Q: What does HSE give for the (10-11) surface of C4Si (space group R-3m) (slab thickness = 4.8 Å)?
A: The work function is 5.44 eV.

Q: What does BLYP give for the (1 1 0) surface of NaCl-type scandium monosulphide (slab thickness = 10.9 Å)?
A: The work function is 2.49 eV.

Q: What does GGA-PBEsol give for the (11-20) surface of ScInAlN3 (space group P3m1) (4.7 Å film)?
A: The work function is 4.39 eV.

As measured, ZrN (Fm-3m) has a work function of 3.9 eV.
Q: What does GGA-PBEsol give for the (1 1 0) surface of rock salt zirconium(III) nitride (slab thickness = 6.5 Å)?
A: The work function is 3.06 eV.